Simulation summary

We ran PBEsol on Ta2Mn3Al in P4/mmm, no. 123 (-3.6% biaxial strain in the (110) plane) and found that its density of states N(E) averaged over approximately EF ± 0.2 eV is 0.815 states/eV per atom, its near-EF spin polarization is -64.89 %, its highest spin moment of any atom is 0.817 μB, its ΔE vs. the undeformed cell is 48.50 meV per atom and its half-trace of the in-plane stress tensor (compression negative) is -17.25 GPa.